Simulation summary

Compound	Space group	Case	Theory	Result
CSbV2	P63/mmc, hexagonal	under biaxial strain of +1.5% in the (0001) plane	HSE06 hybrid DFT	cell volume per atom 13.6 Å³ per atom
AlGa2Mn6	C2/m, monoclinic	-	r2SCAN meta-GGA	average Mn-site bond length (14 nearest neighbors) 2.864 Å